When the reaction Ni(EtCp)* → Ni(cyclo[C(CHCH3)CHCHCHCH])* + H* on Ni-terminated δ-Ni2Si(100) (axes b < a < c) is calculated with RPBE//rev-vdW-DF2 (remark: this method puts whole depositions too far uphill), the energy of reaction with all species adsorbed separately is -0.14 eV.
We ran optB88-vdW//r²SCAN+rVV10 on the reaction [C2H2N3]H* + HfCp(NMe2)3 → [C2H2N3]Hf(C5H5)(NMe2)2* + HNMe2 (HfCp(NMe2)3 = (cyclopentadienyl)tris(dimethylamido)hafnium) at a full inhibitor layer of 1,2,4-triazole (bound by triazole → C2H3N3*; 3.8 per nm²), less one molecule per cell, on bare ruthenium(0001) (surface cell area 1.57 nm²) (remark: not checked against measurements; the separated products may be too high) and found that its overall reaction energy, separated reactants to separated products is -0.35 eV.